Simulation summary

rev-vdW-DF2 gives the band of the Si-O stretch of O bonded to Ru and Si (mixed with the bend of OH bonded to Ru and Si; one mode per cell) at the reacting site after the step O-Ru(EtCp)* + N2H4 → O-Ru(NHNH2)* + EtCpH (earlier: Ru(EtCp)(dmpd) binds at O-H and loses dmpd as Hdmpd; dmpd = 2,4-dimethylpentadienyl) on hydroxylated α-cristobalite SiO₂(101) (single silanols, 4.9 OH/nm²) (1.6 nm² supercell) (remark: such values missed their lab check in r2SCAN+rVV10; the product may have lower forms) a harmonic frequency ω of 982 cm-1.